| Compound | Case | Method | Remark | Result |
|---|---|---|---|---|
| amorphous InGaZnO4 of low density (4.75 g/cm³) | In atom (with a share of the trapped electrons; neighbours O at 2.14, 2.16, 2.45 and 2.48 Å; nearest metal In at 2.97 Å; 2.95 Å from the defect) at interstitial H (charge -1; as a hydroxyl; nearest metals Zn at 2.5 Å, In at 2.8 Å, Ga at 2.9 Å, In at 2.9 Å and Ga at 3.5 Å) | r2SCAN | a learned potential made the glass; it may ionize in a larger cell; metals trap two of the electrons, and in HSE06 such forms are almost never as stable as charge +1; includes a lasting rearrangement of the glass | gain ΔN_s in sphere-integrated s-state occupation, referenced to the same atom in the defect-free system 0.17 |
| amorphous SiO2 with 4.1 OH per nm² | methoxo(methyl)bis(methylcyclopentadienyl)hafnium adsorbed on a full inhibitor layer of trimethoxy(propyl)silane (bound by Si(nPr)(OMe)3 + H* → SiC5H13O2* + CH4O; 2.8 per nm²), less one molecule per cell,, 1.45 nm² cell | transition-state theory on HSE06-D3(BJ)//r2SCAN+rVV10 | not checked against measurements; one patch of a glass that a learned potential made; the slab has a lower form; with estimated vibrations | molecular desorption activation energy from the local Arrhenius slope at 250 °C 0.79 eV; log10 of the rate constant for non-dissociative desorption in s⁻¹ at 150 °C 9.3; log10 of the rate constant for non-dissociative desorption in s⁻¹ at 250 °C 11.1; log10 of the rate constant for non-dissociative desorption in s⁻¹ at 350 °C 12.3 |